Computed values

- CuMg6CoO8 (space group P4/mmm): r2SCAN+U wavelength of the reflectance dip 500 nm, dip reflectance 5 %
- TiCuAgZn (space group F-43m): DFT-r2SCAN wavelength of the reflectance dip 410 nm, dip reflectance 35 %